| Formula | Space group | Case | Theory | Remark | Result |
|---|---|---|---|---|---|
| ethanethiol/Ru(0001) adsorption system with a bare substrate surface | - | coverage 0.99 per nm², intact | rev-vdW-DF2 | at best metastable, as a reacted form is lower in r2SCAN+rVV10 | closest bonding distance of adsorbate S to surface Ru 2.32 angstrom |
| W2N | I41/amd | randomly placed Si atoms on W sites, 6.2 per 100 lattice sites, or 9% of the W sites | DFT-PBEsol | many defects may have changed form on relaxing | density of states at the Fermi level 0.45 states/(eV atom) |
| Cu5 adsorbed on NH₂-terminated α-cristobalite SiO₂(101) with 4.9 groups per nm² | - | unreacted with the surface | rev-vdW-DF2 | the same calculation in r2SCAN+rVV10 missed its lab check; may include a change of the surface itself; the surface is metastable, as it has a lower form; the flat form isn't level | energy of the heaped or upright form less the flat-lying form -0.23 eV |
| borosilicate glass with four B to 15 Si (modelled as Si30B8O72) | - | reaction Si-O + HF → Si-F + H-O of one molecule with one Si-O bond, at one 1.62 Å bond picked for a low transition state, with the attacked Si bonded to 4 O, and the leaving O to 2 Si at an angle of 130° to the bond | r2SCAN on r2SCAN+rVV10 geometries | the same calculation in r2SCAN+rVV10 missed its lab check on reaction energies; the glass is a bond-switching model; the attacked bond doesn't fully break | reaction energy ΔE referenced to the isolated molecule and the bare glass, negative if favorable 0.28 eV |